Within PBE+U, Fe2RbP6O18 (P-1) is found to have a net magnetization of 0.0 μB/atom. Within r2SCAN, TaSiC2 (P3m1) (remark: doubtful: it includes the strain energy of another functional's geometry) is found to have a ΔH_f of -0.1 eV/atom. rutile GeO2 (P42/mnm) (+3% biaxial strain in the (001) plane) was studied in PET-OMAD-S (machine-learned potential), where its energy difference ΔE with respect to the unstrained lattice equals 16.75 meV/atom and its mean in-plane normal stress in the tension-positive convention equals 8.666 GPa. InNaK2As2 (Ibam) (constrained to the K2NaGaAs2 lattice) was studied in LDA, where its computed band gap equals 0.6 eV.